Computed values

Y2S2Te (space group P-3m1, No. 164) by HSE06 => calculated energy band gap 2.4 eV
Sr2ZnSeO6 (space group Fm-3m, No. 225) by HSE06 => calculated energy band gap 2.1 eV
MnIr2 (space group Cmmm) by OFR2 => calculated energy band gap 0.0 eV
HfSnS4 (space group P-3m1), +1% biaxial strain in the (0001) plane by CAM-B3LYP => calculated energy band gap 4.8 eV